{"formula": "dried a-SiO2 with strained, exposed Si atoms and 1.4 free OH groups per nm²", "case": "C atom (in C8H24N4Ta; bonded to 3 H and N; one of 8 alike) of reacted Ta(NMe2)5 (split into C8H24N4Ta (on O) and C2H6N (on Si)), coverage 0.69 per nm²", "xc": "r2SCAN ΔSCF on r2SCAN+rVV10 geometries", "remark": "not checked against measurements; one small patch, and a learned potential made the glass; the surface is metastable, as it has a lower form; other products may be lower", "core-level C 1s binding-energy shift (relative to C bonded to 3 H and N in gaseous Ta(NMe2)5) [eV]": 0.23, "initial-state part of the C 1s shift (relative to C bonded to 3 H and N in gaseous Ta(NMe2)5) [eV]": 0.88, "final-state (screening) part of the C 1s shift (relative to C bonded to 3 H and N in gaseous Ta(NMe2)5) [eV]": -0.65}